First-principles data

[DFT-r2SCAN] P segregated to the Ir(111)/Ru(0001) coherent interface, lowest-energy interstitial site, 1 solute atom per 0.77 nm², 1:1 surface-cell match, 0° rotation, Ru strains of 0.5% and 0.5% (remark: not checked against measurements; an idealized interface, with no sites tried inside the Ru): E_seg vs. substitutional solute in bulk Ir (E_seg < 0: segregation favored) = 1.43 eV